We ran DFT-HSE06 on ScAg5As (P4/mmm, No. 123) (under biaxial strain of +1% in the (001) plane) and found that its atomic volume is 19.8 A^3/atom.